TiMoRh₃Co₃ intermetallic in P4̄m2, no. 115; SevenNet-0 (machine-learned potential); arithmetic mean of the Voigt and Reuss shear moduli 44.88 GPa; Young's modulus (Voigt–Reuss–Hill average) 125.6 GPa; elastic constant C11 238.3 GPa; elastic constant C12 194.5 GPa; elastic constant C13 191.0 GPa; elastic constant C33 236.0 GPa
SrMgTl2Cl6 in R-3; MACE-MPA-0 (machine-learned potential); arithmetic mean of the Voigt and Reuss shear moduli 8.86 GPa; Young's modulus (Voigt–Reuss–Hill average) 23.47 GPa; elastic constant C11 35.27 GPa; elastic constant C12 18.53 GPa; elastic constant C13 15.65 GPa; elastic constant C33 31.58 GPa
LiAgTaNbO6 in R3; GGA-PBEsol; arithmetic mean of the Voigt and Reuss shear moduli 55.50 GPa; Young's modulus (Voigt–Reuss–Hill average) 145.9 GPa; elastic constant C11 205.4 GPa; elastic constant C12 85.59 GPa; elastic constant C13 92.05 GPa; elastic constant C33 231.8 GPa
RaPbSO₆ in P312, no. 149; PET-MAD-S 1.6 (machine-learned potential); arithmetic mean of the Voigt and Reuss shear moduli 42.46 GPa; Young's modulus (Voigt–Reuss–Hill average) 110.5 GPa; elastic constant C11 184.0 GPa; elastic constant C12 99.77 GPa; elastic constant C13 53.53 GPa; elastic constant C33 106.1 GPa
MgCd₅Pt₄Au₂ intermetallic in I4/mmm, no. 139; PET-OMat-S (machine-learned potential); arithmetic mean of the Voigt and Reuss shear moduli 36.41 GPa; Young's modulus (Voigt–Reuss–Hill average) 99.06 GPa; frequency of the highest optical mode at Γ in the computed cell 251.7 cm-1; excess enthalpy over a mechanical mixture of P4/mmm Mg₃Pt₂Au and P4/mmm Cd₃Pt₂Au -6.988 meV atom⁻¹; isotropic Poisson ratio (VRH) 0.360; polycrystalline longitudinal sound velocity 3.502 km s⁻¹
sodium indium zirconium selenide (NaInZrSe₃) in P2₁/m, no. 11; GGA-PBEsol; arithmetic mean of the Voigt and Reuss shear moduli 22.19 GPa; Young's modulus (Voigt–Reuss–Hill average) 54.50 GPa; isotropic Poisson ratio (VRH) 0.228; polycrystalline longitudinal sound velocity 3.455 km s⁻¹; polycrystalline transverse sound velocity 2.051 km s⁻¹; Debye temperature from elastic constants 233.0 K
WNb₅ intermetallic in C2/m, no. 12; PET-OMat-S (machine-learned potential); arithmetic mean of the Voigt and Reuss shear moduli 18.71 GPa; Young's modulus (Voigt–Reuss–Hill average) 54.32 GPa; isotropic Poisson ratio (VRH) 0.451; polycrystalline longitudinal sound velocity 4.578 km s⁻¹; polycrystalline transverse sound velocity 1.365 km s⁻¹; Debye temperature from elastic constants 177.2 K
thallium gallium aluminum arsenide (Tl₂Ga₂AlAs₅) in R3m, no. 160; PET-OMAD-S (machine-learned potential); arithmetic mean of the Voigt and Reuss shear moduli 25.61 GPa; Young's modulus (Voigt–Reuss–Hill average) 66.55 GPa; elastic constant C11 92.46 GPa; elastic constant C12 37.60 GPa; elastic constant C13 32.65 GPa; elastic constant C33 106.7 GPa
Sc3Ni2Hg in P4/mmm; SevenNet-l3i5 (machine-learned potential); arithmetic mean of the Voigt and Reuss shear moduli 28.21 GPa; Young's modulus (Voigt–Reuss–Hill average) 77.20 GPa; elastic constant C11 137.3 GPa; elastic constant C12 77.10 GPa; elastic constant C13 81.81 GPa; elastic constant C33 124.7 GPa
magnesium cadmium sulfide (MgCd₂S₃) in Immm, no. 71; r²SCAN; arithmetic mean of the Voigt and Reuss shear moduli 42.72 GPa; Young's modulus (Voigt–Reuss–Hill average) 109.2 GPa; isotropic Poisson ratio (VRH) 0.279; polycrystalline longitudinal sound velocity 5.330 km s⁻¹; polycrystalline transverse sound velocity 2.952 km s⁻¹
strontium lead selenide (SrPbSe₂) in P4/mmm, no. 123; PET-OMat-S (machine-learned potential); arithmetic mean of the Voigt and Reuss shear moduli 25.11 GPa; Young's modulus (Voigt–Reuss–Hill average) 62.81 GPa; elastic constant C11 73.90 GPa; elastic constant C12 37.87 GPa; elastic constant C13 13.11 GPa; elastic constant C33 102.2 GPa
Sr4AsP11 in P1; PET-OMat-S (machine-learned potential); arithmetic mean of the Voigt and Reuss shear moduli 15.28 GPa; Young's modulus (Voigt–Reuss–Hill average) 39.14 GPa; isotropic Poisson ratio (VRH) 0.281; polycrystalline longitudinal sound velocity 3.914 km s⁻¹; polycrystalline transverse sound velocity 2.162 km s⁻¹; Debye temperature from elastic constants 247.5 K
MgPbSe2 in P-3m1; PET-OMAD-S (machine-learned potential); arithmetic mean of the Voigt and Reuss shear moduli 28.52 GPa; Young's modulus (Voigt–Reuss–Hill average) 72.85 GPa; elastic constant C11 84.21 GPa; elastic constant C12 35.92 GPa; elastic constant C13 34.29 GPa; elastic constant C33 116.8 GPa
barium yttrium antimonide (BaYSb) in P4/nmm, no. 129; PET-OMat-S (machine-learned potential); arithmetic mean of the Voigt and Reuss shear moduli 15.51 GPa; Young's modulus (Voigt–Reuss–Hill average) 39.72 GPa; elastic constant C11 59.58 GPa; elastic constant C12 26.77 GPa; elastic constant C13 16.55 GPa; elastic constant C33 40.46 GPa
HfSeH₂ in R3m, no. 160; GGA-PBEsol; arithmetic mean of the Voigt and Reuss shear moduli 77.01 GPa; Young's modulus (Voigt–Reuss–Hill average) 188.8 GPa; elastic constant C11 243.3 GPa; elastic constant C12 67.38 GPa; elastic constant C13 38.69 GPa
calcium aluminum niobium oxide (Ca₂AlNbO₆) in Fm3̄m, no. 225; GGA-PBEsol; arithmetic mean of the Voigt and Reuss shear moduli 107.4 GPa; Young's modulus (Voigt–Reuss–Hill average) 269.9 GPa; elastic constant C11 339.8 GPa; elastic constant C12 107.3 GPa; elastic constant C44 101.9 GPa; frequency of the highest optical mode at Γ in the computed cell 892.8 cm-1